First-principles data

We ran PBE on ScSi2NbO8 (I-4m2) (+2.4% biaxial strain in the (001) plane) and found that its theoretical smallest direct gap is 2.842 eV.